Simulation summary

InGaZnO₄ in a low-density amorphous state at 5.24 g/cm³, O atom (bonded to 1 In, 1 Ga and 1 Zn; 3.54 Å from the defect) at an O vacancy holding one H (charge -1; as H on metal; the missing O was bonded to 2 In and 2 Zn; nearest metals Zn at 2.1 Å, In at 2.2 Å, In at 2.3 Å, Zn at 2.3 Å and Ga at 3.4 Å)
functional: DFT (r2SCAN)
remark: such values missed their lab check; a learned potential made the glass; it may ionize in a larger cell; metals trap two of the electrons, and in HSE06 such forms are almost never as stable as charge +1
¹⁷O QCC (C_Q): 5.58 MHz
quadrupolar asymmetry: 0.35